{"formula": "TiTa5", "sg": "C2/m", "xc": "DFT-PBEsol", "near-Fermi-level density of states (DOS, window half-width ≈ 0.2 eV) [states/eV per atom]": 1.491}
{"formula": "Sc4As3Te", "sg": "Cmmm, orthorhombic", "xc": "r2SCAN+rVV10", "near-Fermi-level density of states (DOS, window half-width ≈ 0.2 eV) [states/eV per atom]": 0.271}
{"formula": "AuYLaGe", "sg": "Amm2, orthorhombic", "case": "on the lattice of LaYRhGe", "xc": "optB88-vdW", "near-Fermi-level density of states (DOS, window half-width ≈ 0.2 eV) [states/eV per atom]": 0.670, "⟨v_F⟩ [10⁵ m/s]": 3.309}
{"formula": "Ag2BaSi2", "sg": "I4/mmm, tetragonal", "xc": "BEEF-vdW", "near-Fermi-level density of states (DOS, window half-width ≈ 0.2 eV) [states/eV per atom]": 0.373}
{"formula": "ZrCrAu8", "sg": "P4/m", "xc": "DFT-PBEsol", "near-Fermi-level density of states (DOS, window half-width ≈ 0.2 eV) [states/eV per atom]": 0.381, "Hill-averaged shear modulus G_H [GPa]": 44.58, "isotropic Young's modulus in the Voigt–Reuss–Hill (VRH) scheme [GPa]": 122.8, "elastic modulus C11 [GPa]": 208.4, "elastic modulus C12 [GPa]": 140.8, "elastic modulus C13 [GPa]": 150.8}
{"formula": "Cu2IrAg", "sg": "P4/mmm", "xc": "r2SCAN+SOC", "near-Fermi-level density of states (DOS, window half-width ≈ 0.2 eV) [states/eV per atom]": 0.542}
{"formula": "SnRh3Sr2", "sg": "R-3m, rhombohedral", "xc": "DFT-r2SCAN", "near-Fermi-level density of states (DOS, window half-width ≈ 0.2 eV) [states/eV per atom]": 0.530, "direction-averaged Drude plasma frequency [eV]": 3.858, "bare in-plane plasma frequency ω_p,ab [eV]": 3.485, "c-axis Drude plasma frequency [eV]": 4.512, "direction-averaged ρλ [10⁻¹⁶ Ω m²]": 16.45, "product of resistivity and electron mean free path in the ab plane [10⁻¹⁶ Ω m²]": 19.41}
{"formula": "Cu2AgAu3", "sg": "P4/mmm, tetragonal", "case": "on the lattice of Pd3AgCu2", "xc": "DFT-HSE06", "near-Fermi-level density of states (DOS, window half-width ≈ 0.2 eV) [states/eV per atom]": 0.231}
{"formula": "Nb2YGe2", "sg": "I4/mmm, tetragonal", "case": "on the lattice of YV2Ge2", "xc": "DFT-PBEsol", "near-Fermi-level density of states (DOS, window half-width ≈ 0.2 eV) [states/eV per atom]": 0.303, "direction-averaged Drude plasma frequency [eV]": 4.675, "bare in-plane plasma frequency ω_p,ab [eV]": 5.069, "direction-averaged ρλ [10⁻¹⁶ Ω m²]": 16.50, "product of resistivity and electron mean free path in the ab plane [10⁻¹⁶ Ω m²]": 14.67, "out-of-plane (c-axis) ρλ product [10⁻¹⁶ Ω m²]": 21.97}
{"formula": "antiperovskite AlSc3C", "xc": "rev-vdW-DF2", "near-Fermi-level density of states (DOS, window half-width ≈ 0.2 eV) [states/eV per atom]": 0.205}
{"formula": "Sn3AuNi4", "sg": "P4/mmm, tetragonal", "case": "on the lattice of Ni4AuGa3", "xc": "DFT (LDA)", "near-Fermi-level density of states (DOS, window half-width ≈ 0.2 eV) [states/eV per atom]": 0.384}
{"formula": "Ga2AuLa3", "sg": "P4/mmm, tetragonal", "case": "-2.25% biaxial strain in the (001) plane, other dimensions held", "xc": "r2SCAN+rVV10", "near-Fermi-level density of states (DOS, window half-width ≈ 0.2 eV) [states/eV per atom]": 0.825, "E(ε) − E(0) [meV/atom]": 10.77, "average in-plane stress (tensile positive) [GPa]": -3.028}